DFT results

Within r2SCAN+SOC, a neutral Pt-on-Ag antisite (site 1 of 2) in rhombohedral Ag$_{4}$Pt$_{3}$ in R3 (28-site supercell) is found to have a density of states within about 0.4 eV of the Fermi level of 0.613 states/eV per atom. A neutral Zr vacancy in orthorhombic NbZrSb in Pnma (24-site supercell) was studied in r2SCAN+D3(BJ)-ATM+SOC, where its density of states within about 0.4 eV of the Fermi level equals 0.432 states/eV per atom.